Simulation summary

Within transition-state theory on optB88-vdW//r2SCAN+rVV10, the reaction O-H* + Hf(NMe2)4 → O-Hf(NMe2)3* + HNMe2 (Hf(NMe2)4 = tetrakis(dimethylamido)hafnium) at a full inhibitor layer of aniline (bound by aniline → C6H6N* + H*; 1.4 per nm²) on dried amorphous SiO2, with strained, exposed Si and 1.4 free OH per nm² (1.45 nm² cell, gas at 10 Pa) (remark: not checked against measurements; from a constrained structure, not a true saddle; one patch of a glass that a learned potential made; the slab has a lower form; with estimated vibrations) is found to have a log10(net TOF / s⁻¹) at 150 °C, without competing reactions of 4.0, a log10(net TOF / s⁻¹) at 250 °C, without competing reactions of 4.1 and a log10(net TOF / s⁻¹) at 350 °C, without competing reactions of 4.0. MoO2Cl2 adsorbed on theta-TaN(0001), NH-terminated, with NH filling all sites of the next N layer (0.89 nm² supercell) was studied in r2SCAN+rVV10 (remark: not checked against measurements; crowded by its periodic images; the adsorbed molecule is an ion), where its adsorption energy of the intact molecule, negative when bound equals -0.98 eV.